First-principles data

crystal & symmetry & system & functional & remark & magnetic moment [μB per atom] \\
\hline
Ir2Mo & - & (001)-oriented film, ~11 Å thick ({0001} of the parent hexagonal lattice), outermost Ir replaced by Co & vdW-DF2 & - & 0.3 \\
Cs4IrS4 & C2/m & - & r²SCAN & not the ground state & 0.3 \\